When As on Ge's site in β-GeS2 (space group P21/c) is calculated with the study of a defect in HSE06 (with r²SCAN+rVV10's lattice and size correction), the defect's donor level by HSE06, below the conduction-band bottom is 1.70 eV, the defect's acceptor level by HSE06, above the valence-band top is 2.24 eV and the defect's deepest level by HSE06, from the nearer band edge is 1.70 eV.